Calculated properties

DFT (r2SCAN) gives a neutral Zr antisite on the In site (ZrIn) (12-fold site) in In5 Ir1 Zr1 (P4/mmm, #123) (calculated in a cell of 28 atoms) an average DOS within approximately ±0.4 eV of the Fermi level of 0.433 states/eV per atom.

hybrid DFT (HSE06) predicts that the (010) surface of MgHg2SSe2 (Cmc21) (10.9 Å film) has a theoretical VBM–CBM gap of 1.8 eV.